Calculated properties

YZn₃Ru₂ (Cmmm, orthorhombic) | PBEsol+DMFT | largest paramagnetic-state d-shell local moment at long times 0.168 μB | largest unscreened (instantaneous) d-shell local moment 1.458 μB | mass enhancement m*/m 1.167
MoTiSe₂Te₂ (P2/m, monoclinic) | PBEsol+DMFT | largest paramagnetic-state d-shell local moment at long times 0.648 μB | largest unscreened (instantaneous) d-shell local moment 1.957 μB | mass enhancement m*/m 1.398
PtFe₃ (R-3m, rhombohedral) | PBEsol+DMFT | largest paramagnetic-state d-shell local moment at long times 2.363 μB | largest unscreened (instantaneous) d-shell local moment 2.683 μB
TaV3N4 (Cmm2) | PBEsol+DMFT | largest paramagnetic-state d-shell local moment at long times 0.081 μB | largest unscreened (instantaneous) d-shell local moment 1.671 μB | mass enhancement m*/m 1.221